Computed values

Formula	Symmetry	Case	Theory	Remark	Result
buckled-dimer Si0.5Ge0.5(100)p(2×2) surface without adsorbates	-	Si atom (in H6NSi2; bonded to 3 H and N; one of 2 alike) of reacted trisilylamine (split into SiH3 (on Ge) and H6NSi2 (on Si)), at a coverage of 0.82/nm²	HSE06 ΔSCF on r2SCAN+rVV10 geometries	not checked against measurements; one random arrangement of the alloy; other products may be lower	Si 2p3/2 XPS chemical shift vs. the Si atom bonded to 3 H and N in the free SiH3(NSi2H6) molecule -1.49 eV
β-Ga2O3	C2/m	Al on Ga's site next to Hf on Ga's site, charge +1, on the Ga site with 6 O at 1.94 to 2.07 Å, atom: Al with 6 O at 1.86 to 2.04 Å, part of the defect	r2SCAN meta-GGA	-	ground-state Bader charge of Al 2.53 e